amorphous Ga-Zn oxide (Ga:Zn = 2:1), O atom (bonded to 3 Ga; 3.07 Å from the defect) at interstitial H (charge +1; as a hydroxyl; nearest metals Ga at 2.4 Å, Ga at 2.4 Å, Ga at 2.6 Å, Ga at 2.9 Å and Ga at 2.9 Å); LAK on r2SCAN geometries (remark: such values missed their lab check; a learned potential made the glass; includes a lasting rearrangement of the glass); quadrupole coupling C_Q of ¹⁷O 5.32 MHz
non-crystalline In2O3, O atom (bonded to 4 In; 3.44 Å from the defect) at an O vacancy holding two H (charge +2; as one H on metal and a hydroxyl; the missing O was bonded to 4 In; nearest metals In at 2.1 Å, In at 2.1 Å, In at 2.4 Å, In at 2.6 Å and In at 3.5 Å); LAK on r2SCAN geometries (remark: such values missed their lab check; a learned potential made the glass); quadrupole coupling C_Q of ¹⁷O 1.21 MHz
O_i point defect near the interface of a-Al2O3 on a-SiO2, 3.4 Å into the amorphous Al2O3 from interface 1, bonded to 1 O + 1 Si at charge +1, bonded to 2 Si at charge -2, Fermi level at the VBM of amorphous Al2O3, against O2 molecules; r2SCAN (remark: one site in one model; its depth differs with its charge; not checked against measurements); formation energy (charge +1) 0.99 eV; formation energy (charge -1) 2.73 eV
Si0.5Ge0.5(100)-(2×1), with one H on each dimer atom, etch step (*Ge)2(*SiH)Ge• + CF3I(g) → (*Ge)2(*SiH)GeI + CF3(g) (the dangling bond taking I from CF3I), 1.22 nm² cell; rev-vdW-DF2//r2SCAN+rVV10 (remark: not checked against measurements; one random arrangement of the alloy); adsorption energy before reaction (negative if bound) -0.33 eV; reaction energy (from the separated reactants to the separated products) -0.27 eV; reaction energy (from the separated reactants to the adsorbed products, before desorption) -0.42 eV; desorption energy of the gaseous product 0.15 eV
amorphous HfO2/monolayer WS2 stack, O atom (bonded to 3 Hf at 2.02 to 2.20 Å; 2.2 Å from the defect's centre; 4.1 Å into the amorphous HfO2 from the interface) at an O vacancy (charge +2; 3.2 Å into the amorphous HfO2 from the interface) in a stack; r2SCAN ΔSCF on HSE06+D3(BJ) geometries (remark: atoms' shifts narrowly missed their lab check; one small model of the interface); core-level O 1s binding-energy shift (relative to the same atom without the defect) 0.87 eV
underdense amorphous InGaZnO4 of density 5.53 g/cm³, O atom (bonded to 1 In and 2 Ga; 3.33 Å from the defect) at an O vacancy with one H 2.7 Å away (charge -1; as H on metal; the missing O was bonded to 2 In and 1 Zn; the metals nearest to the vacant site are Zn at 1.7 Å, In at 1.7 Å, In at 2.3 Å, Zn at 3.2 Å and In at 3.3 Å); r2SCAN (remark: such values missed their lab check; a learned potential made the glass; metals trap two of the electrons, and in HSE06 such forms are almost never as stable as charge +1); quadrupole coupling C_Q of ¹⁷O 5.53 MHz; field-gradient asymmetry η 0.43
bare Co(0001), etch step SF6(g) → F (on 3 Co) + SF5 (on 2 Co), where the SF5 is held only through its F, with no bond from its S to the surface (SF6 breaking its S-F bond), 0.84 nm² cell; transition-state theory on rev-vdW-DF2//r2SCAN+rVV10 (remark: not checked against measurements; a lower path may exist); log10 of the rate of crossing the barrier in s⁻¹ (from the gas at 1 Torr, per free site, 25 °C) 4.6; log10 of the rate of crossing the barrier in s⁻¹ (from the gas at 1 Torr, per free site, 250 °C) 4.3; log10 of the rate of crossing the barrier in s⁻¹ (from the gas at 1 Torr, per free site, 600 °C) 4.4
Ti2AlN (titanium aluminum nitride) (No. 194), O hopping between interstitial positions; RPBE on rescaled r2SCAN geometries (remark: not checked against measurements); migration barrier for diffusion in three dimensions (without zero-point energy) 5.05 eV; migration barrier for diffusion in three dimensions (with zero-point energy from r2SCAN) 5.05 eV
alpha-quartz GeO2 (P3121), Ru migration by the interstitial mechanism, path: the lowest for long-range travel along one line, charge +1; r2SCAN (remark: the supercell may bias an open shell's anisotropy; not checked against measurements); slope of the migration barrier with tensile biaxial strain in the (001) plane -44 meV/%; slope of the migration barrier with tensile strain under uniaxial stress along [100] (minimum over orientations) -53 meV/%; slope of the migration barrier with tensile strain under uniaxial stress along [100] (maximum over orientations) 6 meV/%
α-cristobalite SiO2(101) with 4.9 single silanols per nm², surface O atom (bonded to H and Si, and to Ga of the adsorbate; 0.1 Å above the adsorbate-free surface's top heavy atom) beside intact adsorbed GaMe2(OiPr), coverage 0.61 per nm²; HSE06 ΔSCF on r2SCAN+rVV10 geometries (remark: its lab check passed, but had no case like this); core-level O 1s binding energy (from the vacuum level of the adsorbate-free surface, calibrated to one measured line) 539.43 eV; core-level O 1s binding-energy shift (relative to the substrate's own line) 1.48 eV
missing N atom near the interface of a SiO2 film on GaN(1-100), 3.3 Å into the GaN from interface 1, at a site bonded to 4 Ga; HSE06 (remark: one site in one model; this method missed its lab check; includes rebonding); vertical level above valence band of GaN (charge 0 to -1) 3.94 eV; relaxation energy after the vertical transition (charge 0 to -1) 0.88 eV; vertical level above valence band of GaN (charge -1 to 0) 1.40 eV; relaxation energy after the vertical transition (charge -1 to 0) 1.66 eV; mass-weighted displacement ΔQ between the charge states (0/-1) 9.0 amu^½ Å
vapor-phase ligand metathesis of HfH2F2 with SiH4 giving HfH3F and SiH3F; ωB97M-V//ωB97X-D3(BJ) (remark: not checked against measurements; the saddle lies below the separated products); activation enthalpy at 298 K (from separated reactants, singlet path) 99.8 kJ/mol
TiSi2 (titanium silicide) (No. 63), bound P–vacancy pair, with the vacancy on the Ti site,, P next to 8 Si; PBEsol on rescaled r2SCAN geometries (remark: not checked against measurements; the lowest interstitial has a host atom off its site, which may take a high barrier to reach; in the undisturbed crystal it would dissolve less, bind to vacancies more strongly and perhaps move faster); binding energy of interstitial P to the vacancy (positive if they attract, without zero-point energy) 3.03 eV; binding energy of interstitial P to the vacancy (positive if they attract, with zero-point energy from r2SCAN) 3.03 eV
Ag(111) (clean surface), ordered monolayer of the carboxylic acid C7H5F9O2 (R-COOH → RCOO* + ½ H2, R = 1H,1H,2H,2H-perfluorohexyl), 3.47 molecules per nm², 1 per cell; rev-vdW-DF2; number of gauche bonds in the tails 0 per cell; mean number of bonds to the surface 3 per molecule; mean bond length from the molecule's O to the surface's Ag 2.37 Å
Hf–O bond cleavage in Hf(OH)3-OHf(OH)3 (a cluster model of HfO2) by H3PO4 in aqueous solution, no further explicit waters, etchant at 1 mol/L, a path on which the metal first binds the new group; r2SCAN-D4/SMD//B3LYP-D4 (remark: this method missed its lab check; includes the metal's uptake of water; the metal may hold too few waters; forms with a further bridge, which can be much lower, were left out); Gibbs energy of the fifth transition state relative to the separated reactants (Hf-O breaks, 25 °C) -40.4 kJ/mol; Gibbs energy of the product complex relative to the separated reactants (25 °C) -48.0 kJ/mol
Al2Se2Te quintuple layer of α-In2Se3 type (Te-Al-Se-Al-Se from the top), the polar form is the one with its fourfold metal below, in the reversed form with its fourfold metal above, on the polar form's lattice; HSE06 on r2SCAN+rVV10 geometries (remark: not checked against measurements); valence band maximum relative to the vacuum above (at 0.29 of the way from Γ to M) -5.347 eV; conduction band minimum relative to the vacuum above (at M) -2.622 eV
(2×1) phase of H-covered Si(001), band of the bend of SiH bonded to B and two Si (mixed with the rock of BH2 bonded to two Si; the higher in wavenumber of 2 such; one mode per cell) at the reacting site after the step BH3(g) + H* → BH2* + H2(g) (at a surface Si atom), 2.4 nm² cell; PBEsol (remark: not checked against measurements; other bonds also changed, which the equation doesn't show; the product may have lower forms); infrared intensity (per cell, field normal to the surface) 0.0 km/mol
(100) surface of β-ZrF4 with one ZrF4 unit added, reaction Zr(CF3COO)* + F* + CF3COOH(g) → Zr(CF3COO)2* + HF(g) at the added Zr atom (originally bonded to 6 F), 1.54 nm² cell; RPBE//r2SCAN+rVV10 (remark: not checked against measurements); reaction energy of the ligand's uptake 0.72 eV
bare tetragonal SrTiO3(001), SrO-ended, ordered monolayer of the thiol C6H6S (R-SH → RS* + H*, R = phenyl, H* on a surface anion); BEEF-vdW on rev-vdW-DF2 geometries (remark: this kind of calculation missed its lab check; at one density or more, protons moved, so the layer isn't quite the equation's product); packing density with the lowest energy per molecule (out of 2.2, 3.3 and 4.95) 2.20 molecules/nm²
clean amorphous Al2O3, Cl atom (bonded to Zr; 3.9 Å above the adsorbate-free surface's top heavy atom) of intact adsorbed ZrCl4, coverage 0.90 per nm²; HSE06 ΔSCF on r2SCAN+rVV10 geometries (remark: not checked against measurements; one small patch, and a learned potential made the glass; at best metastable, as a reacted form is lower); core-level Cl 2p3/2 binding-energy shift (relative to Cl bonded to Zr in gaseous ZrCl4) -1.88 eV
β-Ga2O3 (C2/m), W on Ga's site, charge +1, spin 1, on the Ga site with 6 O at a mean 2.00 Å, about C1 symmetry, nucleus: O with 2 Ga at 1.84 to 1.95 Å and 1 W at 2.04 Å, 2.04 Å from the atom with the most spin; HSE06; principal ¹⁷O hyperfine value (smallest in size) -1.05 MHz; principal ¹⁷O hyperfine value (middle in size) 5.41 MHz; principal ¹⁷O hyperfine value (largest in size) -9.36 MHz; core-polarization part of the isotropic ¹⁷O hyperfine coupling 3.40 MHz
reaction Al(CH3CH(CH2)CH3)2(dmap)* → Al(CH3CH(CH2)CH3)2* + dmap* on Al-terminated NiAl(100), dmap: 1-dimethylamino-2-propoxide; harmonic transition-state theory on RPBE//rev-vdW-DF2; log10 of the forward rate constant in s⁻¹ (200 °C) 11.1; log10 of the forward rate constant in s⁻¹ (300 °C) 11.6; log10 of the forward rate constant in s⁻¹ (400 °C) 12.0; log10 of the backward rate constant in s⁻¹ (300 °C, per site at unit coverages) 6.7; log10 of the reaction probability per collision from the gas (300 °C) -5.3
glassy La2Si2O7, reaction Si-O + NH3 → Si-NH2 + H-O of one molecule with one Si-O bond, at one 1.62 Å bond picked for a low transition state, with the attacked Si bonded to 4 O, and the leaving O to 1 Si and 2 La at angles of 85° and 125° to the bond, at the transition state; r2SCAN+rVV10 (remark: a learned potential made the glass; other bonds change too; the highest of 3 saddles; a higher saddle may lie on the way); Bader charge of the attacked Si 3.18 e; Bader charge of the leaving O -1.45 e; Bader charge of the molecule's N -1.41 e; Bader charge of the transferred H 0.64 e
a 6-atom Zn cluster on bare cubic TaN(100), distorted, lowest flat-lying form; PBEsol (remark: a soft, vacancy-free slab, unlike the real crystal); shortest Zn-Zn distance within the cluster 2.50 Å; shortest distance to a surface N atom 2.12 Å; net Bader charge on the cluster -0.26 e; net Hirshfeld spin moment on the cluster 0.0 μB; adhesion energy against the free cluster frozen in this shape (positive if bound) 5.76 eV